Task: estimate the HSE06 at r2SCAN's lattice result for C on N's site next to Ga on Al's site in wurtzite AlN (space group P63mc) (charge -1, C3v symmetry, atom: the defect's C, with 3 Al and 1 Ga as neighbours).
Answer: Einstein frequency along the stiffest axis (all other atoms fixed) 779 cm-1

Task: estimate the rev-vdW-DF2 result for an ordered monolayer of the alcohol C10H5F17O (R-OH → RO* + H*, R = 1H,1H,2H,2H-perfluorodecyl, H* on a surface anion) on bare α-Al2O3(1-102) (3.08 molecules per nm², 3 per cell) (remark: this kind of calculation missed its lab check; such changes were mostly too negative).
Answer: work function change upon coating (vacuum level shift, no band bending) 0.24 eV

Task: estimate the r2SCAN+rVV10 result for model 3 of the (Si2O)≡Si• dangling bond near the Si(001)/SiO2 interface (0.7 Å into the Si from interface 2, total charge 0, reaction: Si-H + H′2 → Si-H′ + HH′) (remark: one path at one site in one model; the same calculation in HSE06 missed its lab check).
Answer: energy of the initial state with respect to a lone neutral passivated site and a free H2 molecule 0.64 eV and ETS − [E(neutral passivated site) + E(H2, gas)] 2.10 eV

Task: estimate the r2SCAN+rVV10 result for a shorted capacitor of polar (Pca21) ZrO2 (001) between Mo(110) electrodes (8 cation planes thick, bcc Mo strained to fit the film, abrupt single-domain model, polarization counted from cubic fluorite, with 1/2 H added for each outermost cation at its top interface, polarized toward the top interface) (remark: not checked against measurements).
Answer: fraction of the bulk out-of-plane polarization retained at the center of the film 97 %

Q: What does rev-vdW-DF2 give for an ordered monolayer of the phosphonic acid C12H24F3O3P (R-PO(OH)2 → RPO3H* + H*, R = 12,12,12-trifluorododecyl, H* on a surface anion) on bare (10-10)-oriented GaN surface (3.04 molecules per square nanometre, with 1 in the computational cell) (remark: not checked against measurements; protons moved, so the layer isn't quite the equation's product)?
A: The monolayer formation energy per molecule from the uncoated substrate and the vapor (negative values favorable) is -6.06 eV and the monolayer formation energy per unit area from the uncoated surface and the gas (negative if favourable) is -18.4 eV/nm².

Q: What does r2SCAN with a full core hole give for an O atom (neighbours Ga at 1.90 Å (which has 5 O), In at 2.01 Å (4 O), In at 2.03 Å (5 O); 2.67 Å from the defect) at an O vacancy (charge 0; the missing O was bonded to 4 In; nearest metals In at 1.9 Å, In at 2.3 Å, In at 2.6 Å, In at 2.6 Å and In at 2.8 Å) in amorphous InGaZnO_x (In/Ga/Zn molar ratio 3/1/1) (1 eV smearing, energy calibration from the experimental ZnO peak position) (remark: such values missed their lab check; a learned potential made the glass; it may ionize in a larger cell)?
A: The O K-edge onset energy (σ = 0.25 Mb) is 531.32 eV, the centroid energy of the O K-edge absorption spectrum between 528 and 548 eV is 538.88 eV, the energy of the 1st of 5 peaks in the oxygen K-edge X-ray absorption spectrum is 532.3 eV, the absorption peak position E_peak at the O K edge (peak 2 of 5) is 533.9 eV, the hν at O K-edge XAS peak 3 of 5 is 536.3 eV and the O K-edge XANES peak energy (peak 4 of 5) is 539.8 eV.

Q: What does harmonic transition-state theory on rev-vdW-DF2 give for the reaction Al(CH3)2(Cp)* → Al(CH3)2* + (Cp)* on Al/Cu-terminated η2-CuAl(001) (axes b < c < a) (remark: this method missed its lab check on barriers)?
A: The base-10 logarithm of the forward reaction rate constant in s⁻¹ at 200 °C is 10.9, the base-10 logarithm of the forward reaction rate constant in s⁻¹ at 300 °C is 11.0, the base-10 logarithm of the forward reaction rate constant in s⁻¹ at 400 °C is 11.0, the log10 of the reverse rate coefficient in s⁻¹ per surface site at 300 °C, for unit coverages of the reacting species is 8.4 and the log10 γ at 300 °C, γ = reaction probability per gas-surface collision is 0.0.

Q: What does r2SCAN molecular dynamics give for the N primary knock-on atom (PKA) in boron nitride (space group #216) (struck atom bonded to 4 B, 35.7 eV transferred, single event, 184 atoms per cell, 0 K, initial momentum along [-0.2 -1 -0.57], 29° off the direction to a bonded atom, B lying 1.4 Å downrange at a lateral offset of 0.8 Å)?
A: The excess potential energy over the defect-free crystal at t = 26.31 fs is 29.43 eV, the excess potential energy over the defect-free crystal at t = 39.61 fs is 25.48 eV, the excess potential energy over the defect-free crystal at t = 59.68 fs is 23.67 eV, the excess potential energy over the defect-free crystal at t = 88.36 fs is 22.73 eV and the excess potential energy over the defect-free crystal at t = 130.5 fs is 22.30 eV.

Q: What does r2SCAN meta-GGA give for an O atom (bonded to 2 In, 1 Ga and 1 Zn; 3.94 Å from the defect) at an O vacancy holding one H (charge +1; as H on metal; the missing O was bonded to 2 In, 1 Ga and 1 Zn; nearest metals Ga at 1.8 Å, Zn at 2.1 Å, In at 2.2 Å, In at 2.5 Å and In at 3.4 Å) in amorphous InGaZnO_x (In/Ga/Zn molar ratio 3/2/1) (remark: not checked against measurements; a learned potential made the glass; without the cell's charged background, about 0.2 eV higher per unit of positive charge; with the core hole its sign may differ)?
A: The initial-state O 1s binding energy relative to the average for oxygen in the defect-free film is 0.34 eV and the O 1s binding energy shift without final-state effects, relative to the same atom in the absence of the defect is 0.12 eV.

Q: What does LAK on r2SCAN geometries give for magnesium-doped germanium (Fd-3m) with a substitutional dopant concentration of 3.4×10²⁰ cm⁻³ (0.781 at.%) (periodic dopants in the neutral charge state, undoped r2SCAN lattice vectors, spin-orbit effects omitted, bottom of the conduction band taken at L) (remark: not checked against measurements)?
A: The number of free holes contributed by each dopant atom is 2.

Task: estimate the r2SCAN+rVV10//rev-vdW-DF2 result for the reaction IrCp(CO)2* → Ir(CO)2* + (Cp)* on Ir(111) precovered with 1.2 (Cp) per nm² (1.61 nm² of surface per periodic cell) (remark: the same calculation in rev-vdW-DF2 missed its lab check on clean surfaces' barriers).
Answer: apparent activation barrier, referenced to the gas-phase reactant -3.31 eV and ΔETS relative to the clean surface (gas-phase reference for both) 0.37 eV

Task: estimate the r2SCAN meta-GGA result for an added carbon atom in amorphous TiN (one cell, ground-state site, nearest neighbors Ti at 2.10, 2.12, 2.13, 2.15, 2.20 and 2.28 Å, without ZPE correction) (remark: not checked against measurements; a site's energy may be too low, if the glass itself settled; a most stable site has a host atom moved to another place, and a lower one may have been missed; a learned potential made the glass).
Answer: Es at the most stable site per atom (diamond reference) -0.77 eV

Q: What does HISS give for a non-defective Al-O bond near the SiO2-on-Al0.25Ga0.75N interface (polar faces) (0.1 Å into the amorphous SiO2 from interface 1, the metal face, (0001), of Al0.25Ga0.75N against SiO2, total charge 0, reaction: Al-O + H2 → Al-H + H-O) (remark: one path at one site in one model; the reactants have a lower arrangement; not checked against measurements)?
A: The Ea (forward) is 0.62 eV and the energy of reaction (final minus initial state) is 0.45 eV.

Q: What does DFT (PBEsol) give for BZO (space group #221) (cubic perovskite, [100] uniaxial-stress tensile loading, transverse and shear stresses relaxed)?
A: The true stress at 1% elongation is 2.75 GPa and the true stress at 2.5% elongation is 6.38 GPa.

Q: What does rev-vdW-DF2//r2SCAN+rVV10 give for the reaction O-Sn(iPr)(NMe2)2* + H2O → O-Sn(iPr)(NMe2)(OH)* + HNMe2 (co-reactant's ligand exchange; following O-H* + Sn(iPr)(NMe2)3 → O-Sn(iPr)(NMe2)2* + HNMe2; the grafted Sn is bonded to one O of the surface) on rutile SnO2(110), hydroxylated with 4.7 terminal OH/nm² and 4.7 bridging OH/nm² (cell cross-section 1.29 nm² parallel to the surface) (remark: not checked against measurements; charge probably enters the slab's conduction band, so it's sensitive to the k-mesh and method; sensitive to the slab's thickness)?
A: The reaction energy from separated reactants to separated products, best site found is -0.32 eV.

Task: estimate the r2SCAN meta-GGA result for C on Si's site near the interface of nitrided SiO2 on 4H-SiC(11-20) (0.9 Å into the 4H-SiC from interface 1) (remark: one site in one model; one charge is only metastable; the same calculation in HSE06 missed its lab check).
Answer: ε(+1/0) − E_VBM, 4H-SiC -0.21 eV, ε(0/-1) − E_VBM, 4H-SiC 2.84 eV and ε(-1/-2) − E_VBM, 4H-SiC 3.37 eV

Task: estimate the HSE06+D3(BJ)//r2SCAN+rVV10 result for Ta_6 cluster supported on a MoTe2 monolayer (no reaction with the surface) (remark: the same calculation in r2SCAN+rVV10 missed its lab check; the program warned about an electronic state; the flat form isn't level).
Answer: energy of the heaped or upright form relative to the flat-lying form -2.91 eV

Task: estimate the DD-r2SCAN + one-dimensional multiphonon theory with HSE06 coupling result for Sc on Si's site next to a vacancy of Si in 4H-SiC (space group P63mc) (on the hexagonal site of Si and the quasi-cubic site of Si, net spin 2 μB at charge -1 and 3 μB at charge -2, in a metastable form at charge -1) (remark: the same atoms are lower as another defect; may be a broken-symmetry spin state; the spin is unsure; the pair isn't bound at some charges; other routes probably dominate; such values missed their lab check badly, and real capture can be far faster).
Answer: direct nonradiative multiphonon hole capture cross section at room temperature, initial charge state -2 1.2e-24 cm²

Q: What does HISS give for an As vacancy near the interface of Al2O3 on In-terminated InAs(001) (8.2 Å into the InAs from interface 2, the lower cation-terminated (001) face of InAs against Al2O3, at a site bonded to 4 In) (remark: one site in one model; shallow levels aren't counted)?
A: The stable charge state q at EF = EV (InAs) is 3 e and the thermodynamically stable charge state at EF = E_CBM in InAs is 1 e.

Task: estimate the DD-RSH-CAM result for Mn substituting for Ti in rhombohedral barium titanium oxide (space group #160) (remark: this method missed its lab check on levels).
Answer: PL FWHM (300 K, electron capture, initial charge -1) 0.92 eV

Q: What does r2SCAN+rVV10 give for a C atom (in a molecule with no bond to the surface; bonded to 3 H and C; one of 3 alike) of intact adsorbed tBuCOOH on low-cristobalite SiO2 (101) facet carrying trimethylsilyloxy groups at 2.4/nm² and OH at 2.4/nm² (adsorbed at an areal density of 0.61/nm²) (remark: one of several forms of this termination; at best metastable, as a reacted form is lower)?
A: The interatomic distance between bonded C and H atoms is 1.09 Å, the d(C–C) is 1.54 Å and the height above the topmost non-hydrogen atom of the adsorbate-free surface is 2.0 Å.

Task: estimate the r2SCAN meta-GGA result for cobalt (space group #194) ([1-100] shear on (0001) at fixed hydrostatic p = 4 GPa, other σij relaxed, σ and ε taken with respect to the unsheared state at p) (remark: not checked against measurements; this functional wrongly puts hcp cobalt above fcc, which may make its peak early).
Answer: theoretical shear strength at the first true-stress peak 4.12 GPa and critical engineering shear strain at the stress peak 8.3 %

Task: estimate the rev-vdW-DF2 result for Hf in place of one Si atom in the top plane of the Si/Ti-terminated Ti5Si3(0001) surface (remark: this method missed its lab check on pure metals).
Answer: formation energy of substitutional Hf on the Si site (referenced to the elemental solids) 2.67 eV and segregation energy relative to the equivalent site 5.1 Å below the surface (negative if this site is favored) -1.08 eV

Q: What does r2SCAN+rVV10 give for the reaction GeCl4(g) → GeCl3* + Cl* (dissociative adsorption) at two top atoms that face each other across a trough (bare Si and bare Si) on otherwise H-passivated Si(110) surface (cell cross-section 1.25 nm² parallel to the surface) (remark: this method missed its lab check on barriers)?
A: The transition-state energy relative to the adsorbed state is 0.03 eV, the transition state energy with respect to the isolated reactants is -0.33 eV, the backward reaction barrier is 2.61 eV and the overall barrier height, largest energy difference between any state and a later, higher one is 0.03 eV.